## HCOO adsorbate on Ru(10-15) with a preadsorbed Me-amd density of 2.4 nm⁻², 1.69 nm² cell, Me-amd: N,N'-dimethylacetamidinate
RPBE//rev-vdW-DF2 results
remark: the same calculation in rev-vdW-DF2 missed its lab check on clean surfaces
E_f [H2O(g)/CH4(g)/H2(g) reference]: 1.68 eV

## OH adsorbed on Rh(111) precovered with 1.9 (MeCp) per nm², 1.57 nm² cell
rev-vdW-DF2 results
remark: this method missed its lab check on clean surfaces
formation energy ΔEf with respect to gaseous H2O and H2: -0.02 eV